Computed values

[PBE] cubic Be₁₅Hf₆Ni₈ (Fm3̄m): mean atomic volume = 11.3 Å^3/atom
[PBE] hexagonal HfVN₂ (P6̄m2): bulk modulus K = 270 GPa
[MS2] Ag3Ge (Pm-3m): DOS within ~0.2 eV of E_F = 0.329 states/eV per atom, mean Fermi speed = 10.29 10⁵ m/s
[PBE] MgIn (P4/mmm), +2% biaxial strain in the (110) plane: lattice constant a = 3.274 Å, c-axis lattice parameter = 4.520 Å, mass density = 4.771 g/cm³, mean nearest-neighbor separation = 3.210 Å, min. Mg–1NN distance = 3.210 Å, maximum distance from Mg to its first-shell neighbors = 3.274 Å; vs observed: unstrained MgIn (β'', L10, P4/mmm): a = 3.24, c = 4.38 Å (approximate composition, stable below about 300 C)
[PBE] tetragonal TiNbN₂ (P4/mmm), +0.5% uniaxial strain parallel to [110]: DOS within ~0.2 eV of E_F = 0.455 states/eV per atom, mean Fermi speed = 8.035 10⁵ m/s, elastic strain energy = 0.398 meV atom⁻¹, uniaxial stress (+ tensile, − compressive) = 2.978 GPa
[PBEsol] trigonal ordered Cd₀.₁₂₅Hg₀.₁₂₅Zn₀.₇₅S (P3m1): mean atomic volume = 20.6 Å^3/atom
[PET-OMAD-S (machine-learned potential)] rhombohedral Zr₃Ge₃N₈ (R3̄m): mean atomic volume = 11.8 Å^3/atom
[PBE] rhombohedral ScGa₂AlO₆ (R3), ε = +2.4% along [0001], all other strain components zero: reciprocal of the direction-averaged inverse hole effective mass = 2.232 m_e